Calculated properties

Cs₂NbSF₅ in I4mm, tetragonal
functional: r2SCANh
calculated energy gap: 4.13 eV